Task: estimate the HSE06 on r2SCAN+rVV10 geometries result for antipolar orthorhombic Pbca HfO2 with an iron cation fraction of 6.25% and a compensating oxygen-vacancy concentration of 1.56% of O sites (zero stress, one Hf30Fe2O63 special quasirandom structure (SQS)) (remark: not checked against measurements).
Answer: energy of the highest filled state with respect to the polar Pca2_1 phase's, with the anions as the alignment reference -0.06 eV and ΔEC relative to the polar Pca21 phase (aligned at the anions) -0.04 eV